1. ordered WSe₀.₇₅Te₁.₂₅ (Pm, monoclinic), biaxial ε∥ = +1.5%, (001) plane: DFT-LDA density of states N(E) averaged over approximately EF ± 0.4 eV 0.285 states/eV per atom
2. FeInO₃ (R32, rhombohedral), under 4 GPa: HSE06 hybrid DFT theoretical E_gap 3.78 eV